First-principles data

Formula; Space group; Case; Theory; Result
cubic BaSrPt; F-43m, #216; -; r2SCAN+rVV10; volume 34.9 Å³ per atom
rhombohedral CuGeCl3; R3, #146; -; r2SCAN+rVV10; volume 27.2 Å³ per atom
orthorhombic MnTh2N3; Immm, #71; -; DFT (r2SCAN); volume 14.4 Å³ per atom
cubic LaLuCu2; Fm-3m, #225; -; DFT (r2SCAN); "density 8.41 g/cm³; energy above competing phases 70 meV/atom; cohesive energy 4.16 eV/atom; states at Fermi level 0.64 per eV per atom"
HfO2: the (−111) surface of monoclinic HfO2 with 2 F, 2 N, 1 O and 1 H added, structure cf2b8e; -; -; DFT (r2SCAN); energy from the start -1.05 eV
orthorhombic Ti5(CN2)N5; Pmmm, #47; -; DFT (r2SCAN); "density 4.05 g/cm³; energy above competing phases 57 meV/atom; cohesive energy 6.41 eV/atom; states at Fermi level 0.27 per eV per atom"
orthorhombic CaLaSi2(001); Pmmn, #59; a different cut; DFT (r2SCAN); work function 2.30 eV
monoclinic TlBiO2; P2/c, #13; -; r2SCAN+rVV10; energy above competing phases 25 meV/atom